We ran HSE06 on K₂Cu₃P₄O₁₂F₄ [P2₁/c] and found that its calculated smallest direct band-gap energy E_g,dir is 4.06 eV.
We ran r²SCAN+rVV10 on Cs2PtBr4 [P4/mmm] and found that its E_hull is 68 meV atom⁻¹, its cohesive energy is 3.26 eV per atom, its volumetric mass density is 4.59 g cm⁻³ and its spin-orbit-corrected formation energy per atom is -1.301 eV per atom.
When Mg₅Zr [P4/mmm] is calculated with r²SCAN, the C11 is 91.7 GPa, the C12 is 14.5 GPa, the C13 is 42.3 GPa, the C33 is 53.3 GPa, the C44 is 59.9 GPa and the C66 is 24.4 GPa.
We ran r²SCAN on Hf₃NiAl₃Ge₂ [P6̄2m] and found that its real dielectric function ε_1(633 nm) is 5.7 and its Im(ε) at 633 nm is 24.
When Cu6GaO8Cl [Fm-3m] is calculated with r²SCAN, the mean atomic volume is 11.3 A^3/atom.
We ran r²SCAN on CoTi₄S₈ [C2/m] and found that its C11 is 98.6 GPa, its C12 is 27.4 GPa, its C13 is 25.0 GPa, its C22 is 160 GPa, its C23 is 31.4 GPa and its C33 is 162 GPa.
When ZrRh₅As [P4/mmm] is calculated with r²SCAN, the ⟨ε_2^inter⟩ (800–2500 nm) is 39.
When MgSc₂I₆ [C2/m] is calculated with r²SCAN+rVV10, the hole mass along the a-axis is 1.7 mₑ and the hole effective mass along b is 1.8 mₑ.
When CrPoBr [P3m1] is calculated with r²SCAN+rVV10, the saturation magnetic polarisation J_s is 0.42 T.
We ran HSE06 on HgGa₂I₂ [R3̄m] and found that its calculated energy band gap is 0.58 eV.
When SrBiOsO₆ [P3̄1c] is calculated with r²SCAN, the net spin moment is 0.11 Bohr magnetons per atom.
When Ti₆Pd₅Al [Immm] is calculated with r²SCAN, the maximum ρλ over the transport axes is 15.1 ×10⁻¹⁶ Ω m².
We ran r²SCAN on Sr2Pd3AsP2 [Immm] and found that its C11 is 161 GPa, its C12 is 57.2 GPa, its C13 is 79.5 GPa, its C22 is 131 GPa, its C23 is 60.3 GPa and its C33 is 176 GPa.
When CsIn₂Bi₂ [I4/mmm] is calculated with r²SCAN+rVV10, the N(E_F) is 0.17 per eV per atom.
We ran r²SCAN on AuGaSb [P1̄] and found that its Fermi-level DOS including spin-orbit effects is 0.31 per eV per atom.
We ran r²SCAN on CaYIr₆B₄ [Pmmm] and found that its enthalpy of formation is -0.70 eV per atom.
We ran r²SCAN + SOC on Ga₂(HPO₃)₃·4H₂O [P2₁] and found that its spin-orbit-induced spin splitting in the valence band is 2 meV and its spin splitting of the conduction band is 0.00 meV.
We ran r²SCAN on Ba₂Sc₂O₅ [C2/c] and found that its effective mass of electrons is 0.68 mₑ.
We ran r²SCAN+rVV10 on C₁₂H₁₂CuN₂O₇S [P1̄] and found that its shortest H–O distance is 0.99 Å, its shortest N–H distance is 1.02 Å, its shortest H–C distance is 1.08 Å, its shortest C–O distance is 1.24 Å, its shortest N–C distance is 1.34 Å and its nearest-neighbour C–C distance is 1.36 Å.
When τ-Ni₂₁Al₂B₆ is calculated with r²SCAN, the saturation magnetic polarisation J_s is 0.079 T and the P(E_F) is -33 %.
We ran r²SCAN on Ca₃OSe₂ [C2/c] and found that its bulk-to-shear modulus ratio is 1.80, its P-wave velocity V_P is 5.08 km s⁻¹, its shear-wave speed c_s is 2.87 km s⁻¹, its average speed of sound is 3.19 km s⁻¹, its Debye temperature (Θ_D) is 333 K and its κ_ph,min is 0.74 W/m-K.
When IrPdAl2 [P4/mmm] is calculated with r²SCAN, the wavelength of the reflectance dip is 420 nm and the R at the reflectance dip is 32 %.
We ran r²SCAN on Ta₄Nb₄Rh [I4/mmm] and found that its maximum ρλ over the transport axes is 13.2 ×10⁻¹⁶ Ω m².
When SrGa₂P₂ [P6₃/mmc] is calculated with r²SCAN, the mean atomic volume is 22.4 A^3/atom.